{"compound": "Ga dangling bond (two As and one O neighbours) near the interface of Al2O3 on Ga-terminated GaAs(001)", "system": "0.5 Å into the GaAs from interface 2, the lower cation-terminated (001) face of GaAs against Al2O3, total charge 0, reaction: Ga• + H2 → Ga-H + H", "method": "r2SCAN+rVV10 + transition-state theory with a kT/h prefactor", "remark": "one path at one site in one model; the released atom ends up bonded, not free; not checked against measurements", "common logarithm of the forward rate coefficient in s⁻¹, with zero-point correction, at 125 °C": 6.8, "common logarithm of the forward rate coefficient in s⁻¹, with zero-point correction, at 400 °C": 9.5, "log10 of the reverse-reaction rate per second with zero-point vibrational energy correction, 125 °C": 8.0, "log10 of the reverse-reaction rate per second with zero-point vibrational energy correction, 400 °C": 10.2}
{"compound": "gas-phase reaction CoCl2(tmeda) + H2 → CoHCl(tmeda) + HCl", "system": "tmeda: tetramethylethylenediamine", "method": "CCSD(T)//ωB97M-V", "remark": "not checked against measurements; the saddle lies below the separated products; oxidative addition wasn't searched", "one-step activation enthalpy at 298 K relative to the separated reactants [kJ mol⁻¹]": 122.0}
{"compound": "aqueous ligand exchange [Ru(H2O)6]³⁺ + C7H3NO4²⁻ → [Ru(C7H3NO4)(H2O)3]⁺ + 3 H2O", "system": "ligand, in any protonation state: dipicolinate", "method": "LC-ωPBE-D3(BJ)/SMD//B3LYP-D4 with no outer waters", "remark": "the same calculation in ωB97M-V/SMD missed its lab check; the method's mean absolute error on like measurements is 8.8 log units", "base-10 logarithm of the binding constant K at 25 °C": 37.3}
{"compound": "the gas-phase dissociative ionization e⁻ + C2F5Cl → CF2Cl⁺ + CF3 + 2 e⁻", "system": "parent molecule: chloropentafluoroethane", "method": "B2GP-PLYP-D3(BJ)//ωB97X-D3(BJ)", "remark": "this method's mean absolute error is over its lab check's limit", "thermochemical threshold Eth(0 K) [eV]": 12.32}
{"compound": "layered hexagonal (held flat) Al0.75Sc0.25N with Y on 16.7% of the cation sites", "system": "clamped to the wurtzite phase's (0001) plane at +3% biaxial strain, one quasi-random Al28Sc12Y8N48 cell", "method": "DFT (PBEsol)", "remark": "not checked against measurements", "film energy relative to the wurtzite-type film [meV per formula unit]": 65.6}
{"compound": "H-covered Si(111) surface, apart from the reacting sites", "system": "reaction Cl* + H* → HCl(g) (recombinative desorption) at two neighbouring top atoms (Si-Cl and Ge-H), 1.15 nm² slab cell", "method": "r2SCAN+rVV10", "remark": "not checked against measurements; a state with two lone dangling bonds may have a lower, spin-polarized form", "reaction energy ΔEr to the isolated products [eV]": 2.93, "reaction energy with products still adsorbed [eV]": 2.67, "desorption energy of the gaseous product [eV]": 0.26}
{"compound": "[Ga(C2H6O7P2)(OH)(H2O)3] (solvent: water)", "system": "octahedral, singlet, ligand bound by 2 phosphoryl O, protonated at alcohol O and phosphoryl O ×2; ligand, in any protonation state: 1-hydroxyethane-1,1-diphosphonate", "method": "B3LYP-D4/C-PCM with 12 explicit outer waters", "avg. d(Ga–O_phosphoryl) [Å]": 1.984, "⟨r(Ga–OOH)⟩ [Å]": 1.938, "average Ga–OH₂ bond length [Å]": 2.034, "no. of H-bonds donated to outer H₂O": 6, "no. of H-bonds accepted from outer H₂O": 7}
{"compound": "gaseous SnMe2F2⁺", "system": "doublet, cation of: difluorodimethyltin", "method": "ωB97X-D3(BJ)", "Hirshfeld charge of the tin atom [e]": 0.92, "lowest sum of Hirshfeld atomic charges over one CH3 ligand [e]": 0.18, "most positive net charge on a single CH3 ligand from Hirshfeld population analysis [e]": 0.34, "Hirshfeld charge on each F atom [e]": -0.22, "Hirshfeld spin on Sn": 0.16, "lowest Hirshfeld spin population among the CH3 ligands": 0.10}
{"compound": "aqueous-phase attack of the OH⁻ ion that cleaves the Si–N bond of Si(NH2)2F-N(SiH3)2 (a cluster representing silicon nitride)", "system": "microsolvated by 3 extra waters, 1 mol/L etchant, associative route", "method": "PBE0-D3(BJ)/SMD//B3LYP-D4", "remark": "this method missed its lab check", "G(reactant complex) − G(separated reactants) at 25 °C [kJ mol⁻¹]": 31.8, "ΔG_TS1 referenced to the separate reactants (Si–O bond making and H transfer, T = 25 °C) [kJ mol⁻¹]": 53.9, "ΔG(INT) vs. separated reactants (adduct, 25 °C) [kJ mol⁻¹]": -2.8, "Gibbs free energy of TS2 (Si–N bond cleavage) relative to the separated reactants at 25 °C [kJ mol⁻¹]": 43.1, "Gibbs energy ΔG of the post-reactive complex relative to the reactants at infinite separation (25 °C) [kJ mol⁻¹]": -30.3}
{"compound": "gas-phase reaction Al(OH)2 → Al(OH) + OH", "method": "ωB97M-V//PBE0-D3(BJ)", "remark": "not checked against measurements", "bond dissociation enthalpy at 298 K [kJ mol⁻¹]": 312.1, "Gibbs free energy of reaction at 298 K and 1 bar [kJ mol⁻¹]": 271, "Gibbs free energy of reaction at 500 K and 1 bar [kJ mol⁻¹]": 244, "Gibbs free energy of reaction at 700 K and 1 bar [kJ mol⁻¹]": 217}
{"compound": "hexagonal TaN", "space_group": "No. 187", "system": "W_i diffusion", "method": "RPBE on r2SCAN geometries", "remark": "not checked against measurements", "migration barrier within the (001) plane [eV]": 1.87, "upper bound on the migration barrier for three-dimensional diffusion [eV]": 2.85, "formation energy of the highest transition state for W migration, referenced to bulk W [eV]": 15.37}
{"compound": "β-Si3N4", "system": "germanium on the nitrogen site, N site with 3 Si ligands, mean bond length 1.73 Å, net spin moment 0 μB when the charge is +1 and 1 μB when it is 0", "method": "HISS", "remark": "one charge is never the lowest (negative U); other motions may carry the capture; such barriers missed their lab check, and real ones can be far lower", "hole capture barrier from Marcus theory (initial charge state 0) [eV]": 1.34}
{"compound": "surface reaction SiH2N(C(CH3)(NCH3))(CH3)(ads) → Me-amd(ads) + SiH2(ads) on Ru(10-11)", "system": "Me-amd: N,N'-dimethylacetamidinate", "method": "rev-vdW-DF2", "remark": "not checked against measurements", "reaction energy at infinite separation of the adsorbed species [eV]": -0.55}
{"compound": "α-cristobalite SiO2(101) with 4.9 single silanols per nm²", "system": "Hf atom (in C12H29HfO4; bonded to 4 O, and to 2 O of the surface) of reacted Hf(OiPr)4 (turned into C12H29HfO4 (with H from the slab, on O)), coverage 0.61 per nm²", "method": "PBEsol ΔSCF on r2SCAN+rVV10 geometries", "remark": "not checked against measurements; other products may be lower; less sure for a transition metal in a compound", "core-level Hf 4f7/2 binding-energy shift (relative to Hf bonded to 4 O in gaseous Hf(OiPr)4) [eV]": 0.17}
{"compound": "bare Si(100) slab with buckled Si–Si dimers in p(2×2) periodicity", "system": "reaction PCl3 → PCl2* + Cl*, A = 1.18 nm², P = 10 Pa", "method": "transition-state theory on r2SCAN+rVV10", "remark": "this method missed its lab check on sticking probabilities; an upper limit; no saddle was found", "log10 of the fraction of impinging molecules that react at 250 °C": 0.0}
{"compound": "the gas-phase reaction Zn(iBu)2 → ZnH(iBu) + Me2C=CH2", "method": "ωB97M-V//PBE0-D3(BJ)", "remark": "not checked against measurements", "ΔrH(298 K) [kJ mol⁻¹]": 89.0, "Gibbs free energy of reaction at 298 K and 1 bar [kJ mol⁻¹]": 37, "Gibbs free energy of reaction at 500 K and 1 bar [kJ mol⁻¹]": -2, "Gibbs free energy of reaction at 700 K and 1 bar [kJ mol⁻¹]": -40}
{"compound": "electron-capture-induced dissociation of vapor-phase Si(SiCl3) into SiCl3 and Si⁻", "method": "r2SCAN-D4//ωB97X-D3(BJ)", "remark": "not checked against measurements", "thermochemical threshold Eth(0 K) [eV]": 1.19}
{"compound": "P42/nmc HfO2 containing 6.25 cation% Y, 3.12 cation% Ti and compensating vacancies on 1.56% of O sites", "system": "σ = 0, single SQS configuration, Hf29Y2TiO63", "method": "r2SCAN meta-GGA", "remark": "not checked against measurements", "shortest lattice parameter of the pseudocubic cell [Å]": 5.082, "intermediate axis length of the pseudocubic unit cell [Å]": 5.086, "longest pseudocubic axis [Å]": 5.168}
{"compound": "clean copper (111) surface", "system": "(cyclopentadienyl)tris(dimethylamido)hafnium adsorbed on a full inhibitor layer of ethanethiol (bound by EtSH → C2H5S* + ½ H2; 6.1 per nm²), less one molecule per cell,, A = 1.48 nm², P = 10 Pa", "method": "transition-state theory on rev-vdW-DF2//r2SCAN+rVV10", "remark": "not checked against measurements; with estimated vibrations", "log₁₀ of the equilibrium fractional surface coverage of the undissociated molecule at 250 °C, reactions excluded": -10.5}
{"compound": "amorphous InGaZnO4", "system": "one H2 molecule", "method": "transition-state theory on rev-vdW-DF2 on r2SCAN+rVV10 geometries", "remark": "not checked against measurements; a learned potential made the glass; for the intact gas, which may also react with the glass; uncertain by an order of magnitude or more; a real film may be far more permeable; in some cells a lower path may be missing, or the gas reacts beyond the saddle", "log₁₀[P/(mol m⁻¹ s⁻¹ Pa⁻¹)] for the dilute gas at 25 °C, 5-cell median": -45.4, "log₁₀[P/(mol m⁻¹ s⁻¹ Pa⁻¹)] for the dilute gas at 200 °C, 5-cell median": -33.7, "log₁₀[P/(mol m⁻¹ s⁻¹ Pa⁻¹)] for the dilute gas at 400 °C, 5-cell median": -27.7}
{"compound": "regular Al-O bond near the interface of Al2O3 on Al0.25Ga0.75N(0001)", "system": "1.6 Å into the amorphous Al2O3 from interface 1, the Ga face, (0001), of Al0.25Ga0.75N against Al2O3, total charge 0, reaction: Al-O + H2 → Al-H + H-O", "method": "r2SCAN meta-GGA", "remark": "one path at one site in one model; the end is hardly a minimum; only H's modes are counted, with one too many at the saddle; not checked against measurements", "ΔZPE of the forward barrier for H [eV]": -0.016, "ΔZPE of the forward barrier for D [eV]": -0.012, "zero-point energy correction to the reverse barrier for hydrogen [eV]": -0.030, "ZPVE correction to the reverse reaction barrier with D [eV]": -0.021, "ΔE_ZPE (reaction, H) [eV]": 0.014, "reaction ZPE change, products minus reactants, with D [eV]": 0.010}
{"compound": "thiospinel CuIr2S4", "space_group": "Fd-3m", "system": "r2SCAN structure", "method": "DFT (PBEsol)", "ρ₀ × λ, isotropic constant electron mean free path [×10⁻¹⁶ Ω m²]": 24.5}
{"compound": "amorphous indium-gallium oxide (1:1 In:Ga)", "system": "O atom (bonded to 2 In and 2 Ga at 1.88 to 2.31 Å), non-defective cell, melt-quench realization 2", "method": "r2SCAN with semicore states", "remark": "such values missed their lab check; a learned potential made the glass", "electric quadrupole coupling constant C_Q of the O-17 nucleus [MHz]": -2.83}
{"compound": "surface-hydroxylated m-ZrO2(001) (7.5 OH_br/nm²)", "system": "surface Zr atom (bonded to 6 O, and to Cl of the adsorbate; 1.1 Å below the adsorbate-free surface's top heavy atom) beside the adsorbed product of the step O-H* + HfCl4 → O-HfCl3* + HCl, at a coverage of 0.93/nm²", "method": "r2SCAN ΔSCF on r2SCAN+rVV10 geometries", "remark": "its lab check passed, but had no case like this; the product may have lower forms; less sure for a transition metal in a compound", "Zr 3d5/2 relative binding energy (substrate line set to zero) [eV]": -0.05, "initial-state contribution to the Zr 3d5/2 core-level shift relative to the substrate peak [eV]": -0.18, "core-hole screening contribution to the Zr 3d5/2 BE shift relative to the substrate signal [eV]": 0.13}
{"compound": "transition state for diffusion of H into the Ni-terminated δ-Ni2Si(100) surface", "system": "axes b < a < c, 1.9 H atoms/nm², between its most stable site on the surface and that up to 2.15 Å deep", "method": "rev-vdW-DF2", "vertical position of H above the clean surface's outermost atoms [Å]": -2.24, "shortest H–Ni distance [Å]": 1.62, "H Bader charge [e]": -0.14}
{"compound": "loss of one H atom from adsorbed CH3N(C)CH3 to the Rh(111) surface, leaving CH3N(C)CH2* and H*", "method": "harmonic transition-state theory on RPBE//rev-vdW-DF2", "log10(kf/s⁻¹) at 200 °C": -0.9, "log10(kf/s⁻¹) at 300 °C": 1.4, "log10(kf/s⁻¹) at 400 °C": 3.0, "log10 kb (s⁻¹ per site, unit coverages) at 300 °C": 8.4}
{"compound": "amorphous In-Ga-Zn oxide (In:Ga:Zn = 1:1:2)", "system": "Zn atom (bonded to 4 O at 1.92 to 2.03 Å), defect-free, quenched sample 4", "method": "r2SCAN with semicore states", "remark": "such values missed their lab check; a learned potential made the glass", "⁶⁷Zn NMR quadrupolar coupling parameter C_Q [MHz]": 19.1}
{"compound": "[Pd(OH)4(H2O)2] = [Pd(OH)5(H2O)]⁻ + H⁺ in aqueous solution", "method": "ωB97M-V/SMD//B3LYP-D4 with no outer waters and a literature proton hydration energy", "remark": "this method missed its lab check; the method's mean absolute error on like measurements is 4.1 log units", "pK_a at 25 °C": 4.9, "standard reaction free energy ΔG° at 25 °C [kJ mol⁻¹]": 28.1}
{"compound": "amorphous phase of In-Ga-Zn-O with 2:1:1 cation stoichiometry", "system": "Ga atom (bonded to 4 O; 2.72 Å from the defect) at an O vacancy holding one H (charge -1; as H on metal; the missing O was bonded to 1 In and 2 Ga; nearest metals Ga at 1.9 Å, In at 2.0 Å, Ga at 2.7 Å, Zn at 3.1 Å and Zn at 3.3 Å)", "method": "HSE06 on r2SCAN geometries", "remark": "such values missed their lab check; a learned potential made the glass; it may ionize in a larger cell; metals trap two of the electrons, and in HSE06 such forms are almost never as stable as charge +1", "NQCC C_Q for Ga-71 [MHz]": -20.5}
{"compound": "amorphous indium-zinc oxide (5:1 In:Zn)", "system": "In atom (bonded to 6 O; 3.87 Å from the defect) at an O vacancy (charge 0; the missing O was bonded to 3 In and 1 Zn; nearest metals In at 1.8 Å, Zn at 2.4 Å, In at 2.6 Å, In at 2.7 Å and In at 3.0 Å)", "method": "HSE06 on r2SCAN geometries", "remark": "such values missed their lab check, which had only other elements; a learned potential made the glass; it may ionize in a larger cell", "¹¹⁵In C_Q [MHz]": 241}
{"compound": "the aqueous conversion of [Fe(NH3)5(H2O)]²⁺ (octahedral, quintet) to [Fe(NH3)5]²⁺ (trigonal bipyramidal, quintet)", "system": "balanced by liquid water", "method": "LC-ωPBE-D3(BJ)/SMD//B3LYP-D4 with no outer waters", "remark": "not checked against measurements", "standard Gibbs energy change at 25 °C [kJ mol⁻¹]": 0.6}
{"compound": "L12 Al3Sc", "method": "RPBE", "remark": "not checked against measurements", "λe-ph": 0.209, "transport electron-phonon coupling constant λtr": 0.216, "ω_log [meV]": 27.6}